Simulation summary

| Formula | Symmetry | Theory | Bulk modulus [GPa] | expt. |
|---|---|---|---|---|
| Ga2NP | Pmc2_1, orthorhombic | DFT (PBE) | 108 | - |
| cubic PbTiO3 | - | DFT (PBE) | 173 | PbTiO3 (tetragonal perovskite, P4mm): bulk modulus 85.7 GPa (X-ray diffraction) |